[BEEF-vdW] BiPt5Y10 (space group #125): theoretical density = 8.38 g/cc, formation energy ΔEcp relative to the most competing phases = 24 meV/atom, total DOS at the Fermi energy = 1.03 per eV per atom
[DFT-r2SCAN] Hf2CaSiO7 (space group #63): compression modulus = 225 GPa
[the study of a defect (r²SCAN, against HSE06's band edges, with one trapped carrier's self-interaction removed)] HgCaO2 (space group #166), Na_Ca: ΔHf of the defect at EF = E_VBM + Eg/2 in its most favorable growth limit = 0.82 eV
[r²SCAN+rVV10] Cs3C14 (space group C2/m): mean atomic volume = 13.0 A^3/atom
[r²SCAN+D4] SbI3Br2Cl6 (space group P-1): mean atomic volume = 33.9 A^3/atom
[DFT-r2SCAN] Zr4Mn3Fe3Ni2 (space group C2/m): theoretical density = 7.42 g/cc, formation energy ΔEcp relative to the most competing phases = -1 meV/atom, atomisation energy per atom = 4.91 eV atom⁻¹, total DOS at the Fermi energy = 0.53 per eV per atom
[rev-vdW-DF2] Sr4Nd4Ga3AlO16 (space group P1) (remark: 4f moments left out): total magnetic moment per atom = 0.00 μB per atom
[the study of a defect (r²SCAN+rVV10, against HSE06's band edges)] AgCdBeAlS4 (space group I-4), Pd on Ag's site: ΔHf of the defect at EF = E_VBM + Eg/2 in its most favorable growth limit = 0.98 eV
[DFT-HSE06] ordered Ga1.5Al0.5TaSbO8 (space group #1): calculated minimum direct band gap = 4.17 eV, calculated band gap in the presence of spin-orbit coupling = 4.17 eV
[DFT-PBEsol] MnSi2 (211) (space group #139): surface formation energy = 1.62 J/m2
[r²SCAN+rVV10] La2Po2O7 (space group #227): theoretical density = 7.72 g/cc, atomisation energy per atom = 5.40 eV atom⁻¹
[DFT-HSE06] TaCu2CsS4 (space group #12): theoretical density = 5.10 g/cc, formation energy ΔEcp relative to the most competing phases = 139 meV/atom
[DFT-r2SCAN] Zn11Pd2 (space group #217): total magnetic moment per atom = 0.00 μB per atom
[r²SCAN+rVV10] Cu2BaO2 (space group #141): theoretical density = 6.08 g/cc, formation energy ΔEcp relative to the most competing phases = 7 meV/atom, atomisation energy per atom = 4.76 eV atom⁻¹
[DFT-HSE06] PbZnSrAs2 (space group #166): calculated minimum direct band gap = 0.40 eV
[r²SCAN+rVV10] InPtK (space group #14): shear elastic modulus = 12 GPa, tensile modulus = 29 GPa